DFT results

Within LAK on r2SCAN geometries, an In atom (bonded to 6 O at 2.06 to 2.64 Å) in indium gallium oxide (amorphous, 2 In per 1 Ga) (quenched sample no. 7, free of defects) (remark: such values missed their lab check, which had only other elements; a learned potential made the glass) is found to have a ¹¹⁵In quadrupole coupling C_Q (eQV_zz/h) of 236 MHz.